Simulation summary

| Compound | Symmetry | Method | Result |
|---|---|---|---|
| K2HI2O6Cl | Pca21, no. 29 | r²SCAN | NN H–O separation 1.00 Å; NN I–O separation 1.80 Å; NN K–O separation 2.74 Å; NN I–Cl separation 3.04 Å |
| Y4ZnGe3 (yttrium zinc germanide) | Pmm2, no. 25 | r²SCAN | mean Bader charge on yttrium atoms 1.55 e; mean Bader charge on zinc atoms -1.28 e; mean Bader charge on germanium atoms -1.64 e |
| Ti2NbTe (titanium niobium telluride) | P4/mmm, no. 123 | r²SCAN | N(EF) with SOC 0.67 per eV per atom |
| La3Ni4P4O2 | I4/mmm, no. 139 | r²SCAN | occupation n_5d per La atom 1.7; mean energy of the filled lanthanum 5d states measured from the Fermi level -3.44 eV; occupation n_4f per La atom 0.2; mean energy of the filled lanthanum 4f states measured from the Fermi level -2.87 eV; occupation n_3d per Ni atom 8.9; mean energy of the filled nickel 3d states measured from the Fermi level -2.37 eV |
| RbNpCl2F6 | Immm, no. 71 | r²SCAN+rVV10 | occupation n_4p per Rb atom 6.0; centre of gravity of the occupied Rb 4p states with respect to the top of the valence band -8.96 eV; occupation n_6d per Np atom 1.3; centre of gravity of the occupied Np 6d states with respect to the top of the valence band -4.80 eV; occupation n_5f per Np atom 3.5; centre of gravity of the occupied Np 5f states with respect to the top of the valence band -2.04 eV |
| intermetallic Y6ZnGa2 | Immm, no. 71 | r²SCAN | optical dielectric constant (real part, 633 nm) -0.45; imaginary dielectric function ε2(633 nm) 16 |
| intermetallic MgFeSn2 | Cmcm, no. 63 | r²SCAN | mean Bader charge on magnesium atoms 1.53 e; mean Bader charge on iron atoms -0.63 e; mean Bader charge on tin atoms -0.45 e |
| intermetallic Nb2Pd8Pt | C2/m, no. 12 | r²SCAN | modulus of rigidity (G) 78.4 GPa; Young modulus 209 GPa; transverse contraction ratio 0.33; D_calc 12.2 g/cc; bulk modulus (K) 206 GPa; universal anisotropy index (5G_V/GR + KV/KR − 6) 0.67 |
| Zr2Co2Ir2ZnIn | P-4m2, no. 115 | r²SCAN | avg. Bader vol. (Zr) 12.5 Å^3; avg. Bader vol. (Co) 14.1 Å^3; avg. Bader vol. (Ir) 22.5 Å^3; avg. Bader vol. (Zn) 12.3 Å^3; avg. Bader vol. (In) 15.7 Å^3 |
| Sc2Nb4In3C3 | C2/c | r²SCAN | worst-axis ρ0λ 42.0 ×10⁻¹⁶ Ω m² |
| YPuO4 (yttrium plutonium oxide) | P4/mmm, no. 123 | r²SCAN | NN Pu–O separation 2.26 Å; NN Y–O separation 2.34 Å |
| Pd3AgAu12 | P4/mmm | r²SCAN | absorption cross section per unit volume of a small sphere in water from 400 to 700 nm 23 μm²/μm³; absorption cross section per unit volume of a small sphere in water from 700 to 1350 nm 4.9 μm²/μm³ |
| trigonal thallium(I) molybdate | - | r²SCAN | in-plane (ab) electron effective mass 2.9 m_0; c-axis electron effective mass 1.4 m_0 |
| paraelectric lithium tantalate | - | r²SCAN | second-order elastic constant C11 308 GPa; second-order elastic constant C12 68.1 GPa; second-order elastic constant C13 109 GPa; second-order elastic constant C33 301 GPa; second-order elastic constant C44 125 GPa; second-order elastic constant C14 -35.8 GPa |
| La3Pt4Ga4 | Immm | r²SCAN | plasma frequency 3.61 eV; root mean square (RMS) electron velocity on the Fermi surface 4.68 ×10⁵ m/s; electrical resistivity times electron MFP 18.9 ×10⁻¹⁶ Ω m²; minimum unscreened plasma frequency 3.16 eV; highest plasma frequency ωp in any direction 4.10 eV; best-axis ρλ 14.8 ×10⁻¹⁶ Ω m² |
| LiCaP3O9 | P-1, no. 2 | r²SCAN | second-order elastic constant C11 179 GPa; second-order elastic constant C12 37.7 GPa; second-order elastic constant C13 29.3 GPa; second-order elastic constant C22 104 GPa; second-order elastic constant C23 23.8 GPa; second-order elastic constant C33 81.8 GPa |